- InGaP₂(110) contacted by Zr₂Rh: DFT-r2SCAN interfacial energy -0.46 J/m^2